bcc Mo Σ5 (310)[001] symmetrical tilt grain boundary with B impurity (solute concentration at the boundary of 1 atom/0.78 nm²) was studied in DFT (PBEsol) (remark: the same calculation in r2SCAN missed its lab check), where its minimum segregation energy over all sites, relative to an interstitial site in bulk Mo (negative if bound) equals -3.42 eV.

the NH2 adsorbate on the Rh(111) slab with a pre-existing adlayer of 1.9 Cp rings/nm² (lateral cell area: 1.57 nm²) was studied in rev-vdW-DF2 (remark: this method missed its lab check on clean surfaces; the clean surface's cell may differ in width), where its weakening of adsorption relative to the clean surface (positive if weaker) equals 0.17 eV.

Cleavage along the (0001) plane of C (space group No. 194) (graphite-like structure, interplanar spacing of 3.33 Å at the cut) was studied in r2SCAN+rVV10, where its tensile stress across the cleavage plane when rigidly opened by 0.15 Å equals 1.45 GPa, its tensile stress across the cleavage plane when rigidly opened by 0.3 Å equals 2.13 GPa, its tensile stress across the cleavage plane when rigidly opened by 0.45 Å equals 2.39 GPa, its tensile stress across the cleavage plane when rigidly opened by 0.52 Å equals 2.41 GPa, its tensile stress across the cleavage plane when rigidly opened by 0.6 Å equals 2.40 GPa and its tensile stress across the cleavage plane when rigidly opened by 0.8 Å equals 2.29 GPa.

The reaction Al-O + NH3 → Al-NH2 + H-O of one molecule with one Al-O bond in HfAl2O5 (amorphous) (at one 1.83 Å bond picked for a low transition state and for a low product, with the attacked Al bonded to 4 O, and the leaving O to 2 Al and 1 Hf at angles of 109° and 132° to the bond, before the molecule comes) was studied in r2SCAN+rVV10 (remark: a learned potential made the glass), where its q_Bader(attacked Al) equals 2.50 e and its q_Bader(leaving O) equals -1.57 e.

Within r2SCAN ΔSCF, a Ga atom (with a share of the trapped electrons; neighbours O at 1.87, 1.91 and 1.95 Å; nearest metal Ga at 2.52 Å; 1.26 Å from the defect) at an O vacancy (charge 0; the missing O was bonded to 3 Ga; nearest metals Ga at 1.3 Å, Ga at 1.7 Å, Ga at 2.4 Å, Ga at 3.3 Å and Ga at 3.7 Å) in amorphous Ga2O3 (remark: not checked against measurements; a learned potential made the glass) is found to have a Ga 2p core-level shift (CLS) from the mean Ga binding energy in the pristine film of -0.26 eV.

gaseous OiPr (name: isopropoxyl radical) was studied in B2GP-PLYP-D3(BJ)//ωB97X-D3(BJ) (remark: not checked against measurements), where its ionization energy without geometry relaxation equals 10.08 eV, its adiabatic ionization energy (rearranged cation) equals 5.59 eV, its vertical EA equals 1.55 eV and its vertical photodetachment energy of the anion equals 1.92 eV.

Within r2SCAN meta-GGA, an O atom (bonded to 1 Ga and 2 Zn; to 1 Ga and 3 Zn without the defect; 3.26 Å from the defect) at an O vacancy (charge +2; the missing O was bonded to 1 In, 1 Ga and 2 Zn; nearest metals Zn at 2.3 Å, Zn at 2.3 Å, Ga at 2.9 Å, Ga at 3.2 Å and In at 3.7 Å) in In-Ga-Zn oxide (amorphous, 4:2:3 metal atomic ratio) (remark: such values missed their lab check; a learned potential made the glass; includes a lasting rearrangement of the glass) is found to have a ¹⁷O NMR quadrupolar coupling parameter C_Q of 5.16 MHz and a quadrupolar asymmetry parameter ηQ of 0.64.

A substitutional rhodium impurity at the hafnium site in baddeleyite-type HfO2 (net magnetization 0 μB (q = -3), 1 μB (q = -4), metastable geometry for q = -3) was studied in HSE06 hybrid DFT (remark: one charge is never the lowest (negative U)), where its offset ΔQ of the potential energy curve minima for charge states -3 and -4 equals 3.75 amu^½ Å and its maximum ionic displacement between the -3 and -4 charge states equals 0.51 Å.

Within RPBE on rescaled rev-vdW-DF2 geometries, O in place of one Nb atom 1.2 Å below the Si-terminated NbSi2(10-12) surface (O relaxes off the site) (remark: the same calculation in rev-vdW-DF2 missed its lab check on pure metals) is found to have an incorporation energy of O in place of Nb (vs. gaseous H2O less H2 for O, crystalline Nb for the removed atom) of 1.90 eV and an energy of the impurity at this site relative to the same kind of site 4.1 Å deep (negative means more stable here) of -2.60 eV.

the gas-phase dissociative ionization e⁻ + AlH2Br → AlHBr + H⁺ + 2 e⁻ was studied in ωB97M-V//ωB97X-D3(BJ) (remark: not checked against measurements), where its thermodynamic energy threshold E_thr at 0 K equals 17.03 eV.

the gas-phase reaction Sr(C5Me5)2 + H2O → Sr(C5Me5)(OH) + C5Me5H was studied in ωB97M(2)//PBE0-D3(BJ) (remark: not checked against measurements; the saddle lies below the separated products; the reactants first form a complex; the barrier from the reactants' complex may be much higher), where its one-step barrier height in enthalpy at 298 K with respect to the free reactants equals -7.3 kJ/mol.

A C atom (bonded to 2 H, C and Si) of intact adsorbed Si(nPr)(OMe)3 on clean Cu(111) (at a coverage of 0.67/nm²) was studied in RPBE ΔSCF on r2SCAN+rVV10 geometries (remark: not checked against measurements; the hole is probably overscreened in this small cell), where its core-level C 1s binding-energy shift (relative to C bonded to 2 H, C and Si in gaseous Si(nPr)(OMe)3, after adding the adsorbate-free surface's work function) equals -0.09 eV.

the gas-phase dissociative electron attachment e⁻ + RhCp(CO)(NCMe) → RhCp(NCMe)⁻ + CO (NCMe: acetonitrile) was studied in PBE0-D3(BJ)//ωB97X-D3(BJ) (remark: not checked against measurements), where its thermodynamic energy threshold E_thr at 0 K equals 1.80 eV.

Within optB88-vdW//r2SCAN+rVV10, the reaction NH2* + AcOH → OAc* + NH3 (AcOH = acetic acid) on AlN(0001) surface terminated by NH2 on three quarters of the top Al and by NH3 on the remaining quarter (slab cell with a surface area of 1.00 nm²) (remark: not checked against measurements; the polar slab has an unscreened field) is found to have a reaction energy before product desorption, relative to the separated reactants of -0.96 eV, an overall reaction energy, separated reactants to separated products of -0.66 eV and a desorption energy of the gaseous by-product of 0.30 eV.

The reaction NH2* + nPrCOOH → C4H7O2* + NH3 (nPrCOOH = butanoic acid) on amorphous Si3N4 with 4.3 NH2 and 4.3 NH per nm² (1.16 nm² cell, gas at 10 Pa) was studied in transition-state theory on r2SCAN+rVV10 (remark: this method missed its lab check on sticking probabilities; its edge-sharing tetrahedra may be unusually reactive; one patch of a glass that a learned potential made; the slab has a lower form), where its Arrhenius activation energy referenced to the adsorbed state at 250 °C equals 0.94 eV, its log10 A (s⁻¹), reaction from the adsorbed state, 250 °C equals 13.1, its log10 of the first-order rate constant for reaction of the adsorbed species, in s⁻¹, at 250 °C equals 4.0, its lg(k_rev/s⁻¹), T = 250 °C equals 5.7 and its log10 of the fraction of impinging molecules that react at 250 °C equals -4.0.

the reaction CH3N* → CH3* + N* on C49-TiSi2(021) was studied in non-spin-polarized r2SCAN+rVV10//rev-vdW-DF2 in VASP (remark: the same calculation in rev-vdW-DF2 missed its lab check; these minima needn't be the lowest), where its forward reaction barrier relative to the local minimum directly before the TS equals 1.427 eV and its reverse activation energy relative to the adjacent product-side local minimum equals 2.342 eV.

Within ωB97M-V/SMD//B3LYP-D4 with no outer waters, aqueous [Ge(OH)2(H2O)] (trigonal pyramidal, singlet) is found to have a HOMO energy of -9.007 eV, a LUMO energy level (E_LUMO, potentially a diffuse state) of 1.053 eV, an implicit-solvent free energy of solvation of -88.5 kJ/mol and an electric dipole moment (μ) of 6.39 D.

A substitutional chlorine impurity at the nickel site in Ni2Si (space group No. 62) (Ni 4c site with nearest-neighbor Si at 2.32 Å) was studied in r2SCAN meta-GGA (remark: not checked against measurements), where its defect formation energy relative to the lowest-energy Cl site at the Ni-rich limit where a native defect becomes spontaneous equals 2.78 eV, its defect formation energy relative to the lowest-energy Cl site at the Si-rich limit where a native defect becomes spontaneous equals 0.00 eV and its formation energy relative to the most stable Cl site, at the midpoint of the chemical potential range equals 1.10 eV.

An In atom (bonded to 6 O; to 5 O without the defect; 3.81 Å from the defect) at an O vacancy holding one H (charge -1; as H on metal; the missing O was bonded to 1 In, 2 Ga and 1 Zn; nearest metals Ga at 1.3 Å, In at 1.7 Å, Zn at 2.7 Å, Ga at 3.1 Å and Zn at 3.3 Å) in In-Ga-Zn oxide (amorphous, 2:1:3 metal atomic ratio) was studied in r2SCAN meta-GGA (remark: such values missed their lab check, which had only other elements; a learned potential made the glass; metals trap two of the electrons, and in HSE06 such forms are almost never as stable as charge +1), where its QCC C_Q for In-115 equals 171 MHz and its quadrupolar asymmetry parameter ηQ equals 0.86.

dissociative electron ionisation of isolated Mo(CF3)Cl5 (products: MoCl5, CF3⁺, 2 e⁻) was studied in PBE0-D3(BJ)//ωB97X-D3(BJ) (remark: not checked against measurements), where its thermodynamic energy threshold E_thr at 0 K equals 9.32 eV.

o-ZrO2 (Pca2₁, polar) ((111) film, -1% biaxial strain, homogeneous switching via the tetragonal phase) was studied in r2SCAN meta-GGA (remark: the same calculation in r2SCAN+rVV10 missed its lab check; real films switch at far lower fields), where its Ec,int from the path's maximum slope, forward direction equals 10.1 MV/cm and its intrinsic coercive field from the maximum slope of the switching path, backward equals 10.0 MV/cm.

the surface reaction CH2CNHC_ads → CH2CNC_ads + H_ads on single-crystal Co(0001) was studied in rev-vdW-DF2 (remark: this method missed its lab check), where its activation energy (Ea) relative to the adsorbed reactant state equals 1.17 eV.

Within ωB97M-V//ωB97X-D3(BJ), the gas-phase dissociative ionization e⁻ + NMe2 → MeN=CH2⁺ + H + 2 e⁻ (parent molecule: dimethylaminyl radical) (remark: not checked against measurements) is found to have a thermodynamic energy threshold E_thr at 0 K of 10.44 eV.

Within r2SCAN with a full core hole, an O atom (neighbours Ga at 1.86 Å (which has 3 O), Zn at 1.87 Å (4 O), In at 2.06 Å (6 O); 2.84 Å from the defect) at an O vacancy (charge 0; the missing O was bonded to 1 In, 1 Ga and 1 Zn; nearest metals Ga at 1.4 Å, Zn at 1.8 Å, In at 2.2 Å, Zn at 3.0 Å and In at 3.5 Å) in amorphous InGaZnO4 of low density (5.24 g/cm³) (1 eV broadening, energy scale calibrated to ZnO's measured peak) (remark: not checked against measurements; a learned potential made the glass) is found to have an absolute height of the 1st of 3 peaks in the oxygen K-edge absorption spectrum of 1.15 Mb, an absolute height of the 2nd of 3 peaks in the oxygen K-edge absorption spectrum of 0.73 Mb and an O K-edge XANES peak cross-section (peak 3 of 3) of 0.85 Mb.